DFT results

## zinc(II) iodide, nanosheet
PET-OMat-S (machine-learned potential) results
lowest ω$_{opt}$(Γ) (< 0 if imaginary): 43.21 1/cm

## B2 CdAu (Pm-3m), +2.4% biaxial (001) strain at constant perpendicular cell length
PET-MAD-S 1.6 (machine-learned potential) results
lowest ω$_{opt}$(Γ) (< 0 if imaginary): 91.94 1/cm

## α-lithium metaaluminate (R-3m), under biaxial strain of +1% in the (0001) plane
PBE results
lowest ω$_{opt}$(Γ) (< 0 if imaginary): 226.4 1/cm

## B20 cobalt monogermanide, pressurized to 20 GPa
LDA results
lowest ω$_{opt}$(Γ) (< 0 if imaginary): 163.4 1/cm

## PdLi$_2$ (P6/mmm)
PET-OMat-S (machine-learned potential) results
lowest ω$_{opt}$(Γ) (< 0 if imaginary): -125.2 1/cm

## Li2Sc2SiGe3O12 (P1)
rigid-ion Morse (force field) results
lowest ω$_{opt}$(Γ) (< 0 if imaginary): 95.89 1/cm

## Hf3TiC4 (P4/mmm)
PBEsol results
lowest ω$_{opt}$(Γ) (< 0 if imaginary): 111.6 1/cm

## wurtzite InAs (P63mc), +2.4% biaxial strain in the (11-20) plane
LDA results
lowest ω$_{opt}$(Γ) (< 0 if imaginary): 42.54 1/cm

## HfSnS4 (P-4m2)
PET-OMat-S (machine-learned potential) results
lowest ω$_{opt}$(Γ) (< 0 if imaginary): 56.35 1/cm

## NiSnP2O8 (C2/m)
PET-OMat-S (machine-learned potential) results
lowest ω$_{opt}$(Γ) (< 0 if imaginary): 123.8 1/cm

## CoNiSi4 (P4/mmm), at 3 GPa
CHGNet 0.3.0 (machine-learned potential) results
lowest ω$_{opt}$(Γ) (< 0 if imaginary): -127.5 1/cm

## Sr$_3$NCl$_3$ (Pm-3m)
PET-OMat-S+D3(BJ) (machine-learned potential) results
lowest ω$_{opt}$(Γ) (< 0 if imaginary): -108.5 1/cm

## CaMg$_2$PBi (P3m1)
WC results
lowest ω$_{opt}$(Γ) (< 0 if imaginary): 104.6 1/cm

## Pb$_2$SSe (R-3m), under biaxial strain of +1.5% in the (0001) plane
PBEsol results
lowest ω$_{opt}$(Γ) (< 0 if imaginary): 44.81 1/cm

## wurtzite indium monophosphide, uniaxially strained by +1.6% along [1-100]
PBE results
lowest ω$_{opt}$(Γ) (< 0 if imaginary): 52.09 1/cm

## tetragonal strontium acetylide
PET-OMAD-S (machine-learned potential) results
lowest ω$_{opt}$(Γ) (< 0 if imaginary): 186.6 1/cm

## B$_2$NP (R3m), under biaxial strain of -0.75% in the (0001) plane
GFN1-xTB (tight binding) results
lowest ω$_{opt}$(Γ) (< 0 if imaginary): 281.0 1/cm

## monoclinic sodium nickel dioxide
MACE-MPA-0 (machine-learned potential) results
lowest ω$_{opt}$(Γ) (< 0 if imaginary): 162.9 1/cm

## 2H-tungsten(IV) selenide, uniaxially strained by +2% along [11-20]
PBE+D3(BJ) results
lowest ω$_{opt}$(Γ) (< 0 if imaginary): 25.28 1/cm

## Zn$_5$HgO$_6$ (P3m1)
SevenNet-0 (machine-learned potential) results
lowest ω$_{opt}$(Γ) (< 0 if imaginary): 20.65 1/cm

## Hf$_4$CN$_2$ (I4/mmm)
SevenNet-0 (machine-learned potential) results
lowest ω$_{opt}$(Γ) (< 0 if imaginary): 92.20 1/cm

## SnSiO4 (Cmmm), +0.8% biaxial strain in the (001) plane
PBE results
lowest ω$_{opt}$(Γ) (< 0 if imaginary): 145.5 1/cm

## NiFeMo (P3m1)
PET-OMat-S (machine-learned potential) results
lowest ω$_{opt}$(Γ) (< 0 if imaginary): 76.45 1/cm

## Ti$_2$Ni (Fm-3m), in the NiCu$_2$ lattice
EAM (force field) results
lowest ω$_{opt}$(Γ) (< 0 if imaginary): 341.8 1/cm